We ran r2SCAN on AlTi2Ru6Nb3 (Immm) and found that its formation enthalpy is -0.61 eV per atom.
We ran LDA on KCsI2O6 (Pm) (remark: doubtful: it includes the strain energy of another functional's geometry) and found that its formation enthalpy is -1.30 eV per atom.
We ran PET-MAD-S 1.6 (machine-learned potential) on In2CaSr2As4 (C2/m) and found that its formation enthalpy is -0.99 eV per atom.
We ran AM05 on Cu5La (F-43m) (remark: doubtful: it includes the strain energy of another functional's geometry) and found that its formation enthalpy is -0.07 eV per atom. When Cu5La (P6/mmm) is measured, the formation enthalpy is -75.7 kJ/mol (298 K).
When ZrNb2MoS8 (P3m1) is calculated with r²SCAN+D3(BJ), the formation enthalpy is -1.26 eV per atom.
When Bi2Cd4O (I4/mmm) is calculated with r2SCAN, the formation enthalpy is -0.20 eV per atom.
We ran HSE06 on Ru2CaBSi2 (P4/mmm) (remark: doubtful: it includes the strain energy of another functional's geometry) and found that its formation enthalpy is -0.65 eV per atom.
When SrTaAsO6 (P312) is calculated with r2SCAN, the formation enthalpy is -2.58 eV per atom.
We ran r²SCAN+SOC on BiSnPd2In (C2/m) (remark: doubtful: it includes the strain energy of another functional's geometry) and found that its formation enthalpy is -0.33 eV per atom.
When V2MoGe (Ama2) is calculated with PBEsol, the formation enthalpy is -0.39 eV per atom.
When Ta3TiC3Si (R3m) is calculated with MACE-MPA-0 (machine-learned potential), the formation enthalpy is -0.62 eV per atom.
We ran rVV10 on CCl3F3Ge (C2/m) and found that its formation enthalpy is -1.30 eV per atom.
We ran PBEsol on Ru2Mg2O7 (Fd-3m) and found that its formation enthalpy is -1.54 eV per atom.
We ran HSE06 on CoCuO4 (Cmmm) and found that its formation enthalpy is -0.32 eV per atom.
We ran HSE06 on Ni6Hf7 (R-3m) and found that its formation enthalpy is -0.26 eV per atom.
When Ga7As6Sb (R3m) is calculated with r2SCAN, the formation enthalpy is -0.41 eV per atom.
When AlCr4N3 (P63/mmc) is calculated with PBEsol, the formation enthalpy is -0.47 eV per atom.
We ran LAK on Ta4BaS6 (P4/mmm) (remark: doubtful: it includes the strain energy of another functional's geometry) and found that its formation enthalpy is -1.17 eV per atom.
We ran vdW-DF2 on CdH2F4 (Fddd) and found that its formation enthalpy is -1.96 eV per atom.
We ran WC on RbCoS2 (R-3m) (remark: doubtful: it includes the strain energy of another functional's geometry) and found that its formation enthalpy is -0.70 eV per atom.
We ran MACE-MPA-0 (machine-learned potential) on β-dichromium nitride (P-31m) and found that its formation enthalpy is -0.42 eV per atom. In experiments on it, the formation enthalpy is -129 kJ/mol.
We ran HSE06 on Al2Cu2NiPtTi2 (P-4m2) and found that its formation enthalpy is -0.66 eV per atom.
When GaNi7As2 (I4/mmm) is calculated with r2SCAN, the formation enthalpy is -0.27 eV per atom.
When MoHf2Se4Te2 (P-6m2) is calculated with r²SCAN+rVV10, the formation enthalpy is -0.99 eV per atom.